Computed values

Q: What does rev-vdW-DF2 give for Al(CH3CH(CH2)CH3)2I adsorbed on Al-terminated D023-ZrAl3(110) (remark: some starts fell apart, so it may be short-lived)?
A: The intramolecular Al–I bond length of the adsorbed species is 2.85 Å.